First-principles data

At the PET-OMAD-S (machine-learned potential) level, orthorhombic ZnSnN₂ in #33 shows a volume of 13.4 Å3/atom.